With r²SCAN, we obtain for Ba4O3 (R-3m) a λL (clean limit) of 98 nm, a r2SCAN superconducting coherence length in the clean limit, including any spin-orbit correction of 3207 nm, a product λ⟨ω²⟩ of EPC constant and mean square phonon frequency in r2SCAN, with any SOC correction of 129 meV² and a logarithmic moment ω_log of the Eliashberg spectral function at the r2SCAN level, after any spin-orbit correction of 8.8 meV.